Computed values

Compound, Symmetry, System, Functional, Remark, Result
polar orthorhombic (Pca21) Hf0.75Zr0.25O2 with Sc on 12.5% of the cation sites and compensating vacancies on 3.12% of the O sites, -, "stress-free, one quasi-random Hf21Zr7Sc4O62 cell, uniform polarization reversal through the tetragonal structure", r2SCAN, not checked against measurements, polarization switching barrier 29.7 meV per formula unit; energy difference between the reversed and initial states at fixed dopant positions 6.1 meV per formula unit; spontaneous polarization P_s (half the switched charge along c) 41.2 μC/cm2
ordered Mg0.5Zn0.5Se, P-4m2, "Sn replacing Se (SnSe), alloy with ordered site occupancies", DD-RSH-CAM, this charge state isn't settled, "closest tin–selenium distance, charge state +4 2.73 Å; displacement of Sn from the lattice site in charge state +4 1.84 Å; closest tin–selenium distance, charge state +3 2.73 Å; displacement of Sn from the lattice site in charge state +3 1.44 Å; closest tin–zinc distance, charge state +2 2.68 Å; displacement of Sn from the lattice site in charge state +2 1.28 Å"
alpha-aluminum(III) oxide, -, "Na replacing Al (NaAl), net magnetization 2 μB (q = 0), 1 μB (q = -1)", HISS, such values missed their lab check, vertical photoluminescence energy for electron capture at charge 0 6.14 eV; vertical absorption energy for exciting an electron from the defect at charge -1 to the conduction band 9.29 eV; vertical emission energy for recombination of a valence band hole with the defect in charge state -1 0.15 eV; E_abs for hole photoemission to the valence band from q = 0 (vertical) 3.30 eV
bilayer of GaSe-type GaInSe2 (Se-Ga-In-Se from the bottom) on GaSe-type GaInSe2 (Se-In-Ga-Se from the bottom) in AbbA BaaB stacking, -, "stacking sequence read from the bottom up, capital letters denote anions", optB86b-vdW, not checked against measurements, rigid-layer shear mode frequency 12.2 cm^-1; rigid-layer breathing mode frequency 24.4 cm^-1
Ag atom inserted into amorphous Si2N2O, -, "most stable site in each amorphous cell, cell-averaged", r2SCAN, "not checked against measurements; a learned potential made the glass; the guest binds to a flaw of the glass in some cells; a charge between them is left out, as it didn't stay on the guest", transition level (1+/1-) above E_v 2.09 eV
HCO on N(CH3)2-precovered Mo(110) (4.5 N(CH3)2/nm²), -, A = 1.12 nm², RPBE//rev-vdW-DF2, the same calculation in rev-vdW-DF2 missed its lab check on clean surfaces, E_f [CH4(g)/H2O(g)/H2(g) reference] 1.74 eV; weakening of adsorption relative to the clean surface (positive if weaker) 0.78 eV
"the aqueous oxidation of the Si-Si bond of Si(OH)F-Si on an edge of a ten-atom cage cut from silicon and capped with H, as on a (100) face (a cluster model of silicon) by H2SO5", -, "3 further explicit waters, etchant at 1 mol/L, its parts already together, multistep oxidation", ωB97M-V/C-PCM//B3LYP-D4, this method missed its lab check; the change with temperature is unreliable; a lower path may exist, decadic logarithm of the Eyring–Polanyi rate per bond in s⁻¹ at 80 °C with the pre-formed etchant complex at 1 mol dm⁻³ -2.5; decadic logarithm of the Eyring–Polanyi rate per bond in s⁻¹ at 130 °C with the pre-formed etchant complex at 1 mol dm⁻³ -1.9
interstitial H near the interface of Si3N4 on Si(111), -, "0.3 Å into the Si from interface 1, bonded to 1 N at charge +1, bonded to 1 Si at charge -1", HSE06, one site in one model; shallow levels aren't counted; its depth differs with its charge, charge state stable for all Fermi levels in the Si band gap 1 e
"amorphous multicomponent oxide with In, Ga and Zn cations in a mole ratio of 3:1:2", -, "O atom (bonded to 2 In and 1 Zn; 2.72 Å from the defect) at an O vacancy holding two H (charge 0; as two H on metals; the missing O was bonded to 2 In, 1 Ga and 1 Zn; nearest metals In at 2.0 Å, In at 2.2 Å, Ga at 2.3 Å, Zn at 2.8 Å and Ga at 3.3 Å)", r2SCAN, not checked against measurements; a learned potential made the glass; includes a lasting rearrangement of the glass; with the core hole its sign may differ, initial-state O 1s core-level binding energy shift relative to the O average in the defect-free film -0.56 eV; defect-induced initial-state shift in the O 1s binding energy of the same atom 0.11 eV
Re, P63/mmc, "Fe migration by the vacancy mechanism, on Re's site, paired with a vacancy of Re", PBEsol on r2SCAN geometries, not checked against measurements, "E_m (3D) 1.74 eV; peak energy of the highest impurity–vacancy exchange step, measured from the most strongly bound impurity–vacancy pair 1.74 eV; solute–vacancy binding enthalpy at 0 K (positive when the pair is bound) 0.04 eV"
fluorinated rutile SnO2(110) surface with F coverage of 9.3 nm⁻², -, "reaction Sn* + 4 F* + 3 CH3OH(g) → Sn vacancy + SnF(OCH3)3(g) + 3 HF(g) at a top Sn atom (originally bonded to 5 O and 1 F), cell area 1.29 nm²", RPBE//r2SCAN+rVV10, r2SCAN+rVV10 missed its lab check on which materials etch; sensitive to the slab's thickness; the last uptake includes an O atom's return to its site, total reaction energy per atom removed 3.65 eV
one Mn adatom at the triangular-microfaceted B step of the Pd(111) surface, -, -, transition-state theory on RPBE with PBEsol's prefactor, the same calculation in r2SCAN+rVV10 missed its lab check on barriers; the slab's magnetism may be an artefact, terrace hopping rate per path at 25 °C 3.6e+10 s⁻¹; terrace hopping rate per path at 100 °C 8.3e+10 s⁻¹
the reactant complex of the gas-phase protolysis Al(CH3CH(CH3)O)(CH3O)(CH3) + CH3OH → Al(CH3CH(CH3)O)(CH3O)2 + CH4, -, singlet, PBE0-D3(BJ)//ωB97X-D3(BJ), not checked against measurements, "H_rel (298 K, separated reactants as zero) -88.4 kJ/mol"
AlTa2C, P6_3/mmc, "Nb diffusing by the vacancy mechanism, substituting for Al, as a complex with a vacant Al site", r2SCAN, -, magnetic moment of Nb in the lowest-energy state 0 μ_B; ΔV_rel (ground state) 4.1 Å³; shortest Nb–Ta interatomic distance in the most stable configuration 2.87 Å; shortest Nb–Al interatomic distance in the most stable configuration 3.01 Å
gas-phase reaction Sr(OEt)2 → Sr(OH)(OEt) + C2H4, -, -, PBE0-D3(BJ), not checked against measurements, entropy of activation at 298 K and 1 bar (one step) 1 J/(mol K)
single Re atom on free-standing ML 1T-ZrS2 with a top-bottom S vacancy pair at the shortest possible separation, -, "adatom at its adsorption site, supercell with 46 sheet atoms", r2SCAN+rVV10, -, "highest occupied molecular orbital (HOMO) energy with respect to the vacuum on the atom's side of the sheet -5.34 eV; LUMO level, with the atom-side vacuum level as zero -4.93 eV"
the aqueous cleavage of the Si-Si bond of SiF3-SiH2F (a cluster model of silicon) by HF2⁻, -, "3 further explicit waters, etchant at 1 mol/L, associative path", r2SCAN-D4/SMD//B3LYP-D4, this method missed its lab check, "Gibbs energy ΔG at 25 °C of the third intermediate (an adduct) referenced to infinitely separated reactants -30.3 kJ/mol; Gibbs energy of the fourth transition state relative to the separated reactants (Si-Si breaks and H transfer, 25 °C) 20.3 kJ/mol; relative free energy of the product complex (PC) at 25 °C, with the sum of the isolated reactants set to zero -176.8 kJ/mol"
a-In-Ga-Zn-O (In:Ga:Zn = 3:1:1) containing an O_i defect, -, "site where the defect of charge 0 relaxes into a peroxide species, one O with Zn and Ga neighbors at 1.97 and 2.04 Å, its partner with In neighbors at 2.09 and 2.19 Å", HSE06, "a learned potential made the glass; not checked against measurements, and a related check on crystals missed; the RPA puts such levels lower in energy; one site in one model; includes a lasting rearrangement of the glass", transition level (0/2-) below E_c 0.46 eV
"Pb-doped Sr5Ti4O13 (Ruddlesden-Popper phase, 2 Sr replaced per 2 formula units)", -, "minimum-energy arrangement found, unstressed, space group P-1, Ruddlesden-Popper parent axes a ≤ b", LDA, not checked against measurements, lattice parameter along the a axis 3.847 Å; unit cell parameter b 3.865 Å; length of lattice vector c 35.698 Å; volume per formula unit 265.30 Å³; average inter-octahedral bond angle at the shared anions 170.9 degrees; largest absolute difference between a cell angle and 90° 1.2 degrees
C, Fd-3m, "As on C's site next to Mg on C's site, charge -1, atom: C with 3 C at 1.47 to 1.52 Å and 1 Mg at 1.82 Å, 1.8 Å from the defect", PBEsol ΔSCF on r2SCAN geometries, such values missed their lab check; one k-point can split like atoms by about 0.3 eV, ΔBE(C 1s) vs. defect-free bulk -3.62 eV
Ge–Ge bond scission by OH⁻ in water for the germanium model cluster Ge(OH)F2–GeH3, -, "3 additional explicit H₂O, etchant at 1 mol L⁻¹, associative reaction path", r2SCAN-D4/SMD//B3LYP-D4, this method missed its lab check, "Gibbs free energy of association of the separated reactants into the reactant complex at 25 °C -10.5 kJ/mol; free energy of activation from the separated reactants to the first transition state at 25 °C (Ge–O bond formation with 2 hydrogen transfers) 11.2 kJ/mol; Gibbs free energy at 25 °C of adduct intermediate Int1 referenced to the infinitely separated reactants -48.9 kJ/mol; Gibbs free energy of TS2 (Ge–Ge bond cleavage) relative to the separated reactants at 25 °C 73.0 kJ/mol; G(INT2) − G(separated reactants) at 25 °C (bond broken, new group on the center) 63.6 kJ/mol; Gibbs free energy of TS3 (H transfer) relative to the separated reactants at 25 °C 61.4 kJ/mol"
cubic boron monoarsenide, F-43m, "P interstitial (P_i), q = +1, no scattering by free electrons or holes", PBEsol (partly with r2SCAN force constants) + T-matrix and Boltzmann transport, "the same calculation in r2SCAN missed its lab check on dopants that give free carriers; from a small supercell, whose images affect the defect strongly", critical defect concentration for a 10% drop in κ_L at room temperature 4.2e+17 cm^-3; critical defect concentration for a 50% drop in κ_L at room temperature 4.3e+18 cm^-3
bixbyite scandium sesquioxide, -, "Zr–F complex (ZrSc–FO), most stable geometry for each charge state", r2SCAN, not checked against measurements, "V_rel (q = -1, E_F = VBM) 9.8 Å³; relaxation volume of the defect with charge -1, electron chemical potential at the CBM 8.5 Å³"
amorphous Ga-Zn oxide (Ga:Zn = 5:1), -, "Ga atom (bonded to 5 O; 2.34 Å from the defect) at interstitial H (charge +1; as a hydroxyl; nearest metals Ga at 2.3 Å, Ga at 2.4 Å, Ga at 2.5 Å, Ga at 2.6 Å and Ga at 3.4 Å)", HSE06 on r2SCAN geometries, such values missed their lab check; a learned potential made the glass; includes a lasting rearrangement of the glass, gallium-71 quadrupolar coupling C_Q -14.4 MHz
α-cristobalite SiO2(101) with 4.9 single silanols per nm², -, "etch step (*CH2)SiF3 + HCl(g) → *CH3 + SiClF3(g) (HCl breaking the last Si-C back bond), 1.63 nm² cell", transition-state theory on rev-vdW-DF2//r2SCAN+rVV10, r2SCAN+rVV10 missed its lab check on barriers, "base-10 logarithm of the reaction rate in s⁻¹ per unoccupied site, starting from the gaseous reactant at 1 Torr and 25 °C -25.4; base-10 logarithm of the reaction rate in s⁻¹ per unoccupied site, starting from the gaseous reactant at 1 Torr and 250 °C -13.6; base-10 logarithm of the reaction rate in s⁻¹ per unoccupied site, starting from the gaseous reactant at 1 Torr and 600 °C -7.3; common logarithm of the rate coefficient in s⁻¹ for crossing the barrier from the adsorbed state at 25 °C -22.4; common logarithm of the rate coefficient in s⁻¹ for crossing the barrier from the adsorbed state at 250 °C -7.8; common logarithm of the rate coefficient in s⁻¹ for crossing the barrier from the adsorbed state at 600 °C -0.1"
otherwise clean Si0.25Ge0.75(001)-2×1, -, "band of the Si-H stretch of SiH bonded to two Ge and Si (one mode per cell) at the reacting site before the step Cl* + H* → HCl(g) (at neighbouring atoms of two dimers in one row (Si-Cl and Si-H)), simulation cell of 2.5 nm²", rev-vdW-DF2, -, average interatomic distance in the bonds that stretch 1.503 Å
amorphous InGaZnO4 (cooled at 270 K/ps), -, "In atom (bonded to 5 O; to 6 O without the defect; 3.43 Å from the defect) at an O vacancy holding one H (charge -1; as H on metal; the missing O was bonded to 1 In, 1 Ga and 2 Zn; nearest metals Ga at 1.7 Å, Zn at 1.9 Å, In at 2.1 Å, Zn at 2.2 Å and Zn at 3.4 Å)", r2SCAN, "such values missed their lab check, which had only other elements; a learned potential made the glass; metals trap two of the electrons, and in HSE06 such forms are almost never as stable as charge +1", ¹¹⁵In quadrupole coupling C_Q (eQV_zz/h) -256 MHz; quadrupolar asymmetry 0.39
gas-phase ligand exchange Hf(N(CH3)2)3Cp + AlH3 → HfH(N(CH3)2)3 + AlH2Cp, -, -, transition-state theory with Eckart tunneling on ωB97M-V//ωB97X-D3(BJ), "not checked against measurements; in ωB97M-V at 300 °C it's limited by the products' separation, so only an upper bound; overstated, as the saddle lies below the reactants; the pair may be trapped as a complex", base-10 logarithm of the limiting high-pressure rate constant k_∞ in cm³ molecule⁻¹ s⁻¹ at 100 °C -19.9; base-10 logarithm of the limiting high-pressure rate constant k_∞ in cm³ molecule⁻¹ s⁻¹ at 200 °C -17.2; base-10 logarithm of the limiting high-pressure rate constant k_∞ in cm³ molecule⁻¹ s⁻¹ at 300 °C -15.5; base-10 logarithm of the limiting high-pressure rate constant k_∞ in cm³ molecule⁻¹ s⁻¹ at 400 °C -14.4
diamond-cubic germanium, Fd-3m, "Si–N complex (SiGe–NGe), at the measured lattice, charge -1, Cs symmetry, local vibrational mode: the 5th highest of 5, an asymmetric Ge-Si-Ge stretch", r2SCAN, -, harmonic vibrational frequency 333 cm^-1; harmonic LVM frequency ω with ³⁰Si instead of ²⁸Si as the defect Si atom 325 cm^-1; localised-mode wavenumber in the harmonic approximation for ¹⁵N rather than ¹⁴N on the defect's N site 333 cm^-1
2H-phase MoSe2 (P63/mmc) with 1% Cl-for-Se substitution (dopant concentration 3.2×10²⁰ cm⁻³), -, "bulk van der Waals crystal, ordered neutral dopants, lattice fixed at undoped-host r2SCAN+rVV10 values, 3m site, without spin-orbit coupling", r2SCAN on r2SCAN+rVV10 geometries, "not checked against measurements; another form is close in energy, and other methods may prefer it", total spin moment per impurity 0.36 μ_B; local spin moment m_Cl 0.01 μ_B; contribution of Cl's neighbours to the magnetic moment 0.28 μ_B
monoclinic HfO2, P21/c, "Al on Hf's site next to a vacancy of O, on the O site with 3 Hf neighbours at a mean 2.08 Å, net spin 1 μB at charge +2 and 0 μB at charge +1, in a metastable form at charge +1", r2SCAN, "one charge would lose its carrier to a band; the host also self-traps holes; from an extrapolated curve; such barriers missed their lab check, and real ones can be far lower", "classical hole trapping barrier from configuration-coordinate potential energy curves, defect charge +1 before capture 0.31 eV; non-radiative hole-capture barrier by Marcus theory, starting from charge state +1 0.32 eV"
self-trapped holes (a peroxide at charge +2) in amorphous Ga-Zn oxide (Ga:Zn = 1:2), -, "around an O site at the top of the valence band, on atoms within a few Å, Zn neighbours originally at 1.94, 1.95, 1.99 and 2.04 Å, Fermi level at the CBM, referenced to the perfect film", HSE06 (relaxed in HSE06), "a learned potential made the glass; not checked against measurements, and a related check on crystals missed; one site in one model", "E_form, charge state +2 4.71 eV; E_form, charge state +1 2.38 eV"